Calculated properties

Nb3Cr (110) surface (space group Fm-3m, No. 225), t_film = 11.2 Å by LDA (remark: doubtful: it includes the strain energy of another functional's geometry) => surface formation energy 2.58 J/m²
Zr2PtNi2 (100) surface (space group P4/mbm, No. 127), t_film = 3.4 Å by HSE06 (remark: doubtful: it includes the strain energy of another functional's geometry) => surface formation energy 2.16 J/m²
BaPt4Si4 (001) surface (space group I4/m, No. 87), t_film = 6.9 Å by HSE06 (remark: doubtful: it includes the strain energy of another functional's geometry) => surface formation energy 1.19 J/m²
Hf2CuGa (space group Fm-3m), (110) surface, 6.9 Å film by r2SCAN => surface formation energy 1.81 J/m²
Mn2Fe3Co2 (110) surface (space group C2/m, No. 12), t_film = 11.4 Å by HSE06 (remark: doubtful: it includes the strain energy of another functional's geometry) => surface formation energy 2.01 J/m²
CdTe (010) surface (space group Pbca, No. 61), t_film = 18.4 Å by rVV10 (remark: doubtful: it includes the strain energy of another functional's geometry) => surface formation energy 0.26 J/m²
MgZnS2 (space group P3m1), (11-20) surface, 5.8 Å film by HSE12 (remark: doubtful: it includes the strain energy of another functional's geometry) => surface formation energy 0.53 J/m²
ordered W0.625Mo0.375 (110) surface (space group P4/mmm, No. 123), t_film = 6.7 Å by r2SCAN => surface formation energy 3.44 J/m²
Y5RhAu4 (space group P4/mmm), (110) surface, 10.0 Å film by HSE06 (remark: doubtful: it includes the strain energy of another functional's geometry) => surface formation energy 1.03 J/m²
In3GaPAs3 (11-20) surface (space group P3m1, No. 156), t_film = 10.5 Å by r2SCAN+D4 => surface formation energy 0.62 J/m²
Nb5Mo3 (110) surface (space group P4/mmm, No. 123), t_film = 9.1 Å by SevenNet-0 (machine-learned potential) => surface formation energy 2.43 J/m²
CaCu2GeS4 (100) surface (space group I-42m, No. 121), t_film = 5.8 Å by HSE06 => surface formation energy 0.62 J/m²
Y2PtTe (11-20) surface (space group R-3m, No. 166), t_film = 4.1 Å by HSE06 (remark: doubtful: it includes the strain energy of another functional's geometry) => surface formation energy 0.86 J/m²
CsAlSe2 (space group Ama2), (110) surface, 8.3 Å film by PET-MAD-S 1.6+D3(BJ) (machine-learned potential) => surface formation energy 0.53 J/m²
NbVSb4 (010) surface (space group Cm, No. 8), t_film = 3.6 Å by PBEsol => surface formation energy 1.16 J/m²
Sc4FeRh3 (100) surface (space group I4/mmm, No. 139), t_film = 6.7 Å by HSE06 (remark: doubtful: it includes the strain energy of another functional's geometry) => surface formation energy 1.57 J/m²